An antimony substitutional on iridium in A15 IrV3 (1 in 8) was studied in DFT-r2SCAN, where its substitution energy equals 1.88 eV.

A copper substitutional on aluminum (site 2 of 2) in rhombohedral Al4C3 (1 in 16) was studied in DFT-r2SCAN, where its substitution energy equals 3.27 eV.

Within DFT-HSE06, a silicon substitutional on gallium (site 1 of 2) in GaIn3O6 in R-3 (1 in 4) (remark: doubtful: it includes the strain energy of another functional's geometry) is found to have a substitution energy of -1.06 eV.

A sulfur substitutional on selenium (site 1 of 2) in Sc3SbSe2 in C2/c (1 in 12) was studied in PET-OMat-S (machine-learned potential), where its substitution energy equals -0.47 eV.

Within DFT-PBEsol, a gold substitutional on palladium (next to 4 Hf and 8 Pd) in Pd6HfSc in P4/mmm (1 in 24) (remark: doubtful) is found to have a substitution energy of 0.17 eV.

Sn substituting for Sb in Sr2SbBr in R-3m (1 in 7) was studied in DFT-PBEsol, where its substitution energy equals 1.87 eV.

Within DFT-PBEsol, an iron substitutional on ruthenium in RuW2Ta2 in I4/mmm (1 in 5) is found to have a substitution energy of 0.31 eV.

Within DFT-HSE06, Al substituting for Mn in CsMnAs in P4/nmm (1 in 8) (remark: doubtful: it includes the strain energy of another functional's geometry) is found to have a substitution energy of -1.10 eV.

Within SG4, a ruthenium substitutional on iridium in Ga9Ir2Ba in P6/mmm (1 in 4) (remark: doubtful: it includes the strain energy of another functional's geometry) is found to have a substitution energy of 0.18 eV.

Within rev-vdW-DF2, a silicon substitutional on germanium (5-fold site) in Pd4La3Ge4 in C2/m (1 in 12) (remark: doubtful: it includes the strain energy of another functional's geometry) is found to have a substitution energy of -0.22 eV.

Within DFT-r2SCAN, an aluminum substitutional on silicon in Cu5Si in Cm (1 in 6) is found to have a substitution energy of -0.61 eV.

A fluorine substitutional on oxygen (site 3 of 6) in α-CuI2O6 (1 in 24) was studied in DFT-r2SCAN, where its substitution energy equals -0.59 eV.

Within DFT-r2SCAN, In substituting for Al in Zr3CuAl3Si2 in P31m (1 in 9) is found to have a substitution energy of 0.99 eV.

Within DFT-r2SCAN, a cobalt substitutional on platinum (site 5 of 6) in Pd4Pt6Si5 in C2 (1 in 12) is found to have a substitution energy of 0.90 eV.

An arsenic substitutional on phosphorus in AuPSe4 in P-1 (1 in 6) was studied in PET-OMat-S+D3(BJ) (machine-learned potential), where its substitution energy equals 0.54 eV.

A tantalum substitutional on titanium in In5Ti2 in P4/mbm (1 in 8) was studied in DFT-PBEsol, where its substitution energy equals 0.76 eV.

Within DFT-r2SCAN, C substituting for O (site 8 of 8) in SiO2 in C2/m (1 in 24) is found to have a substitution energy of 7.98 eV.

An antimony substitutional on germanium in GaGe2Bi in I-42d (1 in 16) was studied in MACE-MPA-0 (machine-learned potential), where its substitution energy equals -0.15 eV.

Within DFT-HSE06, Se substituting for Cu (site 2 of 2) in BaCu3O4 in Cmmm (1 in 12) (remark: doubtful: it includes the strain energy of another functional's geometry) is found to have a substitution energy of 1.59 eV.

Within rVV10, Y substituting for Hf in Hf2ZrTiSe8 in P2/m (1 in 6) is found to have a substitution energy of -0.43 eV.

A copper substitutional on molybdenum in Al5Mo in P6322 (1 in 8) was studied in DFT-PBEsol (remark: doubtful), where its substitution energy equals 2.01 eV.

Within DFT-PBEsol, a manganese substitutional on vanadium in AlVSc2O6 in R3 (1 in 4) is found to have a substitution energy of 1.66 eV.

Within DFT-HSE06, a boron substitutional on phosphorus (3-fold site) in Cu4Ba3P4 in P-3m1 (1 in 12) is found to have a substitution energy of 4.63 eV.

An aluminum substitutional on gallium in Sn6GaBa2 in Fm-3m (1 in 4) was studied in SCAN+rVV10 (remark: doubtful: it includes the strain energy of another functional's geometry), where its substitution energy equals 0.16 eV.

A chlorine substitutional on oxygen (site 6 of 7) in Nb8Na3K3P5O35 in R32 (1 in 35) was studied in TM (remark: doubtful: it includes the strain energy of another functional's geometry), where its substitution energy equals 3.57 eV.

Within DFT-HSE06, Ge substituting for Ga (site 2 of 2) in Sc5Ga3 in C2/m (1 in 12) (remark: doubtful) is found to have a substitution energy of -0.96 eV.

Within DFT-PBEsol, an iodine substitutional on selenium (site 2 of 2) in Zn4SSeTe2 in R3m (1 in 6) is found to have a substitution energy of 1.55 eV.

Within DFT-r2SCAN, an iron substitutional on ruthenium in RuV5Ge2 in P-4m2 (1 in 4) is found to have a substitution energy of 1.19 eV.

An oxygen substitutional on hydrogen in NiLiH3 in Pm-3m (1 in 24) was studied in DFT-HSE06 (remark: doubtful: it includes the strain energy of another functional's geometry), where its substitution energy equals -1.32 eV.

Within rev-vdW-DF2, Cu substituting for Mg in Sr2MgZn in R3m (1 in 7) (remark: doubtful: it includes the strain energy of another functional's geometry) is found to have a substitution energy of -0.24 eV.

Within DFT-r2SCAN, a palladium substitutional on iridium (next to 6 Gd and 3 In) in InIrGd in P31m (1 in 9) is found to have a substitution energy of -0.36 eV.

Within DFT-PBEsol, Pb substituting for Al in Ca3AuAl3Ge2 in P31m (1 in 9) is found to have a substitution energy of 0.82 eV.